Formula & Space group & Case & Method & Remark & Result \\
\hline
TiP-type hafnium phosphide & No. 194 & (11-20) slab, film thickness 3.6 Å & PET-OMat-S (machine-learned potential) & - & surface energy per unit area 1.3 J m-2 \\
PbSi3C3Sn & No. 6 & - & r²SCAN & - & electronic density of states near the Fermi level (within about 0.4 eV) 0.152 states/eV per atom \\
InAl2Sb3 & No. 156 & - & LDA & - & unit-cell parameter a 4.389 Å; lattice parameter c 10.74 Å; calculated density 4.947 g/cc; mean nearest-neighbour distance 2.659 Å; closest atom–atom distance 2.629 Å \\
NiZnSn2 & No. 164 & (10-10) slab, film thickness 14.4 Å & GGA-PBEsol & - & work function 4.4 eV \\
TiTaRuCo & No. 99 & (1 1 0) slab, film thickness 8.6 Å & CHGNet 0.3.0 (machine-learned potential) & - & surface energy per unit area 1.1 J m-2 \\
inverse spinel MgGa2O4 & Imma & neutral H interstitial, 28-atom cell, from the pure elements & optB86b-vdW & doubtful: it includes the strain energy of another functional's geometry & defect formation energy 2.4 eV \\
ordered CoGe0.25Si0.75 & No. 146 & nickel on the cobalt site (next to 6 Co, 1 Ge and 6 Si), 1 of 16 replaced & MACE-MPA-0 (machine-learned potential) & - & substitution energy 0.2 eV \\
AlPb2VO6 & No. 38 & neutral lead-on-aluminum antisite defect, 40-atom supercell & LDA & - & average outward displacement of the defect's nearest neighbors 0.133 Å; maximum change in position of a host atom 0.178 Å \\
KMgScN2 & No. 115 & antimony on the magnesium site, 1 of 8 replaced & GGA-PBEsol & doubtful & total magnetization of the cell 0.110 μ_B; largest local spin magnetic moment μ_spin 0.002 μ_B \\
TiVSi4 & No. 22 & (1 1 0) slab, film thickness 6.1 Å & GGA-PBE & - & electronic density of states near the Fermi level (within about 0.2 eV) 0.865 states/eV per atom \\
B2 RuGa & Pm-3m & neutral Ru vacancy, 32-atom cell, Ru-rich & GGA-PBE & - & defect formation energy 0.6 eV \\
ordered Sc0.8Al0.2N & No. 12 & (1 0 0) slab, film thickness 9.0 Å & r²SCAN & - & calculated energy gap 0.0 eV \\
YNiAl & P-62m & - & r²SCAN & - & electronic density of states near the Fermi level (within about 0.2 eV) 0.717 states/eV per atom \\
Na2PS3 & No. 12 & (1 1 0) slab, film thickness 11.1 Å & PET-MAD-S 1.6 (machine-learned potential) & - & surface energy per unit area 0.2 J m-2 \\
ScCu2AlO4 & P2/m & neutral Sc vacancy, 32-atom cell & GGA-PBE & doubtful & calculated largest gap near EF 2.457 eV \\
MgSnAs2 & R3m & C substituting for As (next to 3 Mg and 1 Sn), 1 in 14 & PBE+D3(BJ) & doubtful & electronic density of states near the Fermi level (within about 0.4 eV) 0.185 states/eV per atom \\